First-principles data

When Au1 Ir5 in P4/mmm, No. 123 is calculated with optPBE-vdW, the density of electronic states g(E) within roughly 0.2 eV on either side of the Fermi level is 1.020 states/eV per atom, the Voigt–Reuss–Hill shear modulus is 127.6 GPa, the VRH-averaged elastic modulus E is 331.5 GPa, the second-order elastic constant C11 is 513.8 GPa, the second-order elastic constant C12 is 153.7 GPa and the second-order elastic constant C13 is 193.9 GPa.
When Ba2 Bi5 In1 in I4mm, No. 107 is calculated with DFT-PBEsol, the density of electronic states g(E) within roughly 0.2 eV on either side of the Fermi level is 0.592 states/eV per atom, the Voigt–Reuss–Hill shear modulus is 16.57 GPa, the VRH-averaged elastic modulus E is 43.20 GPa, the second-order elastic constant C11 is 72.83 GPa, the second-order elastic constant C12 is 21.53 GPa and the second-order elastic constant C13 is 28.28 GPa.
We ran DFT-r2SCAN on K2NiH4 in I4/mmm and found that its density of electronic states g(E) within roughly 0.2 eV on either side of the Fermi level is 0.171 states/eV per atom.
We ran DFT-r2SCAN on Ag1 In4 Ni1 in P4/mmm, No. 123 (under biaxial strain of +1.5% in the (001) plane) and found that its density of electronic states g(E) within roughly 0.2 eV on either side of the Fermi level is 0.396 states/eV per atom.
We ran DFT (LDA) on ZrNi2Ge in P63/mmc (+2.4% biaxial strain in the (0001) plane) and found that its density of electronic states g(E) within roughly 0.2 eV on either side of the Fermi level is 0.663 states/eV per atom.
When Mg4FeSTe4 in I-4 is calculated with DFT-PBEsol, the density of electronic states g(E) within roughly 0.2 eV on either side of the Fermi level is 0.511 states/eV per atom, the spin polarization near EF is -100 % and the largest single-site spin moment (m_max) is 3.181 μB.
We ran optPBE-vdW on Au1 Ga2 La1 Rh1 in P4/nmm, No. 129 and found that its density of electronic states g(E) within roughly 0.2 eV on either side of the Fermi level is 0.804 states/eV per atom.
We ran DFT-PBEsol on Cu2 Nb5 in I4/mmm, No. 139 and found that its density of electronic states g(E) within roughly 0.2 eV on either side of the Fermi level is 0.933 states/eV per atom.
We ran DFT-PBEsol on Bi2 Cd4 O1 in I4/mmm, No. 139 and found that its density of electronic states g(E) within roughly 0.2 eV on either side of the Fermi level is 0.319 states/eV per atom.
We ran DFT-PBEsol on HgSnBi2 in P4/mmm (remark: doubtful) and found that its density of electronic states g(E) within roughly 0.2 eV on either side of the Fermi level is 0.566 states/eV per atom and its average vF is 8.703 10⁵ m/s.
When Co1 Hf2 Zr1 in Cmc2₁, No. 36 (-2.4% strain applied along the [100] axis) is calculated with HISS, the density of electronic states g(E) within roughly 0.2 eV on either side of the Fermi level is 0.705 states/eV per atom, the strain-induced change in total energy is 8.571 meV/atom and the longitudinal stress in uniaxial tension (+) or compression (−) is -5.930 GPa.
When W5Mo in C2/m (+1.2% biaxial strain in the (100) plane) is calculated with DFT-PBEsol, the density of electronic states g(E) within roughly 0.2 eV on either side of the Fermi level is 0.493 states/eV per atom, the strain-induced change in total energy is 7.691 meV/atom and the average in-plane stress (tensile positive) is 6.745 GPa.